We ran r2SCAN on a sheet of C and found that its lattice parameter a is 2.456 Å and its thickness t measured between outermost atomic centres is 0.000 Å.

When a (0 0 1)-oriented surface of Pt2Mo-type Ni<sub>2</sub>V (Immm) (15.0 Å thick film) is calculated with PBE, the calculated VBM–CBM gap is 0.0 eV.

When a (0 0 1)-oriented surface of aurostibite (AuSb<sub>2</sub>) (6.7 Å thick film) is calculated with PBE, the work function φ is 4.4 eV.

We ran PW91 on a (1 1 0)-oriented surface of WGeSi (I4mm) (9.2 Å thick film) and found that its DOS near E<sub>F</sub> (about ±0.2 eV) is 0.566 states/eV per atom.

We ran PBE+D3(BJ) on a 2D sheet of BiSbSTe<sub>2</sub> (R3m) (1 ML) and found that its energy of cleavage is 0.6 J m⁻².

When a (1 1 0)-oriented surface of HgPt<sub>2</sub>Fe (P4/mmm) (4.1 Å thick film) is calculated with r2SCAN (remark: doubtful: it includes the strain energy of another functional's geometry), the surface formation energy is 1.5 J m⁻².

When a neutral Ni vacancy in Ni3Sn (P63/mmc) (24-atom cell) is calculated with PBEsol, the DOS near E<sub>F</sub> (about ±0.4 eV) is 0.772 states/eV per atom.

We ran LDA on the (11-20) surface of InAlN2 (R3m) (6.6 Å film) and found that its electron affinity (EA) is 4.4 eV.